zinc-blende BP by MACE-MPA-0 (machine-learned potential) => bulk modulus B0 149 GPa [observed: bulk modulus = 173 GPa]
zinc-blende MgTe by revPBE+D3(BJ) => Poisson's ratio νH in the Hill approximation 0.375, longitudinal acoustic velocity (polycrystalline average) 3.699 km s⁻¹, polycrystalline transverse sound velocity 1.656 km s⁻¹, Debye temperature from elastic constants 174.7 K
tantalum ruthenium oxide TaRuO4 in No. 47 by r2SCAN => a 3.109 Å, lattice constant b 6.568 Å, length of lattice vector c 6.611 Å, theoretical density 8.512 g/cm3, average nearest-neighbor distance 1.979 Å
Ta2NbWCo12 in I4/mmm, +0.8% biaxial strain in the (001) plane by PET-OMAD-S (machine-learned potential) => strain energy per atom 1.725 meV atom⁻¹, mean biaxial stress (tension positive) 3.037 GPa
C15 ZrMn2 in No. 227 by LDA (VWN) => electronic DOS in a window of about ±0.2 eV centered on the Fermi energy 1.251 states/eV per atom, spin polarization P close to the Fermi level 31.77 %, largest atomic spin magnetic moment 0.691 μB
ReAu2Cl6 in R-3 by LDA (remark: not the ground state; doubtful) => shear modulus (VRH average) 6.64 GPa, VRH Young's modulus 18.98 GPa, second-order elastic constant C11 58.62 GPa, second-order elastic constant C12 49.23 GPa, second-order elastic constant C13 33.23 GPa, second-order elastic constant C33 59.75 GPa
ruthenium nickel germanide RuNi2Ge in No. 225, in the RuNi2Sn lattice by PBEsol => electronic DOS in a window of about ±0.2 eV centered on the Fermi energy 1.406 states/eV per atom, Fermi velocity averaged over the Fermi surface 1.875 10⁵ m/s, spin polarization P close to the Fermi level -28.43 %, largest atomic spin magnetic moment 0.590 μB
SrAl2Si2 in P-3m1, at 1 GPa by TPSS => electronic DOS in a window of about ±0.2 eV centered on the Fermi energy 0.133 states/eV per atom
ordered Hf0.5Zr0.5O2 in No. 115, +1.5% (001) biaxial strain, out-of-plane dimension fixed by PBE => strain energy per atom 8.959 meV atom⁻¹, mean biaxial stress (tension positive) 8.246 GPa
ordered Sn0.5Si0.5C in No. 156, ε_[0001] = -2%, uniaxial by r2SCAN => hole effective mass (harmonic mean over directions) 0.489 m_0
Zr3Si3N8 in No. 146 by PET-OMat-S (machine-learned potential) => second-order elastic constant C44 81.13 GPa, Poisson's ratio νH in the Hill approximation 0.287, longitudinal acoustic velocity (polycrystalline average) 7.277 km s⁻¹, polycrystalline transverse sound velocity 3.975 km s⁻¹, Debye temperature from elastic constants 575.8 K
MgSnSeTe in No. 123, ε_[110] = -0.75%, uniaxial by LDA => strain energy per atom 0.413 meV atom⁻¹, uniaxial tensile stress (negative in compression) -0.786 GPa